Calculated properties

formula & symmetry & functional & remark & alloy formation enthalpy from the P21/c parent compounds Li2SO4 and Li2SeO4 [meV per atom] \\
\hline
Li8Se3SO16 & P1, no. 1 & r²SCAN+rVV10 & doubtful: it includes the strain energy of another functional's geometry & 1.649 \\